DFT results

Calculations on the indium zirconium titanium nitride InZr2TiN5 in No. 4 with r²SCAN yield a computed bandgap energy of 1.16 eV.